## PdSe2O5 (space group C2/c), (310) surface, terminated by Se (out of SeO2), with 2 O, O, 2 O (out of SeO2) and Pd2Se2 beneath, from the bulk band edges
r2SCAN+rVV10 results
electron affinity: 4.16 eV

## IrICl2 (space group P-1)
r2SCAN+rVV10 results
exfoliation energy: 13.8 meV/Å²
exfoliation energy: 59 meV/atom
exfoliation energy from a better stacking: 14.6 meV/Å²